DFT results

1. ordered Mo0.75W0.25O3 (Pm, #6): PBEsol (remark: doubtful) reciprocal of the direction-averaged inverse hole effective mass 1.551 m_e
2. RbAlSiO4 (I-4, #82): vdW-DF-cx reciprocal of the direction-averaged inverse hole effective mass 1.988 m_e
3. LiTaSe2 (P-6m2, #187): PBEsol reciprocal of the direction-averaged inverse hole effective mass 0.896 m_e
4. HfZrRh2As2 (P-4m2, #115): PBEsol reciprocal of the direction-averaged inverse hole effective mass 0.324 m_e, polycrystalline shear modulus in the Voigt-Reuss-Hill approximation 62.04 GPa, Young's modulus (Voigt–Reuss–Hill average) 165.4 GPa, elastic constant C11 255.4 GPa, elastic constant C12 106.4 GPa
5. Sr3GaPO3 (P63/mmc): PBEsol (remark: doubtful) reciprocal of the direction-averaged inverse hole effective mass 1.016 m_e
6. CaHP (Pnma): PBEsol reciprocal of the direction-averaged inverse hole effective mass 0.312 m_e, polycrystalline shear modulus in the Voigt-Reuss-Hill approximation 29.45 GPa, Young's modulus (Voigt–Reuss–Hill average) 73.10 GPa, νH 0.241, speed of sound (longitudinal, polycrystalline) 6.060 km s⁻¹
7. Ca4NBiTe (Cmcm, #63): SOGGA11 reciprocal of the direction-averaged inverse hole effective mass 0.267 m_e
8. CdLa2PbO6 (R3, #146): LDA (remark: doubtful) reciprocal of the direction-averaged inverse hole effective mass 1.964 m_e
9. BaCaH2O2At2 (Cm, #8): PBEsol reciprocal of the direction-averaged inverse hole effective mass 0.835 m_e, polycrystalline shear modulus in the Voigt-Reuss-Hill approximation 6.08 GPa, Young's modulus (Voigt–Reuss–Hill average) 16.82 GPa, maximum phonon frequency at Γ (simulation cell) 3624 cm⁻¹, ΔH_mix relative to CaHOAt (C2/m) and BaHOAt (C2/m) 13.29 meV atom⁻¹, νH 0.383
10. Sr2SnTe3 (Immm, #71): TASK reciprocal of the direction-averaged inverse hole effective mass 0.367 m_e
11. ordered AlP0.75As0.25 (P-4m2, #115): WC reciprocal of the direction-averaged inverse hole effective mass 0.330 m_e
12. RbNaCdSe2 (I-4m2, #119): PBEsol reciprocal of the direction-averaged inverse hole effective mass 0.405 m_e, polycrystalline shear modulus in the Voigt-Reuss-Hill approximation 9.58 GPa, Young's modulus (Voigt–Reuss–Hill average) 24.98 GPa, elastic constant C11 49.14 GPa, elastic constant C12 10.77 GPa
13. ordered Hf0.25Zr0.75F2 (R3m, #160): r2SCAN+D3(BJ) reciprocal of the direction-averaged inverse hole effective mass 1.005 m_e
14. CsLiS2 (Imm2): GAM (remark: doubtful) reciprocal of the direction-averaged inverse hole effective mass 1.407 m_e
15. K3GaP2O8 (C2/m): MGGAC (remark: doubtful) reciprocal of the direction-averaged inverse hole effective mass 1.984 m_e
16. Rb4SnPbAs4 (I222, #23): PBEsol reciprocal of the direction-averaged inverse hole effective mass 1.071 m_e, polycrystalline shear modulus in the Voigt-Reuss-Hill approximation 6.45 GPa, Young's modulus (Voigt–Reuss–Hill average) 17.32 GPa, maximum phonon frequency at Γ (simulation cell) 211.8 cm⁻¹, ΔH_mix relative to Rb2SnAs2 (Ibam) and Rb2PbAs2 (Ibam) 0.880 meV atom⁻¹, νH 0.343
17. HgPb3S4 (P-43m, #215): MS1 (remark: doubtful: the gap is so narrow that the bands may be inverted) reciprocal of the direction-averaged inverse hole effective mass 0.867 m_e
18. CsInRuH6 (P312, #149): r2SCAN (remark: doubtful) reciprocal of the direction-averaged inverse hole effective mass 3.482 m_e
19. CuZnAlSe3 (Cm, #8): r2SCAN (remark: doubtful) reciprocal of the direction-averaged inverse hole effective mass 0.889 m_e
20. CuInSiSe4 (I-4, #82): MS0 (remark: doubtful) reciprocal of the direction-averaged inverse hole effective mass 0.450 m_e
21. ordered ZnS0.25Te0.75 (I-42m, #121): PBEsol reciprocal of the direction-averaged inverse hole effective mass 0.219 m_e, polycrystalline shear modulus in the Voigt-Reuss-Hill approximation 26.23 GPa, Young's modulus (Voigt–Reuss–Hill average) 68.06 GPa, elastic constant C11 78.67 GPa, elastic constant C12 44.52 GPa, elastic constant C13 44.82 GPa
22. ordered BeTe0.5S0.5 (P2/m, #10): rVV10 reciprocal of the direction-averaged inverse hole effective mass 0.391 m_e, polycrystalline shear modulus in the Voigt-Reuss-Hill approximation 19.11 GPa, Young's modulus (Voigt–Reuss–Hill average) 48.35 GPa, maximum phonon frequency at Γ (simulation cell) 577.1 cm⁻¹, ΔH_mix relative to BeTe (R-3m) and BeS (R-3m) 38.94 meV atom⁻¹, νH 0.265
23. Ca2Zn3Se5 (R3m, #160): LDA reciprocal of the direction-averaged inverse hole effective mass 0.429 m_e
24. In3P2As (C222, #21): PBEsol (remark: doubtful: the gap is so narrow that the bands may be inverted) reciprocal of the direction-averaged inverse hole effective mass 0.053 m_e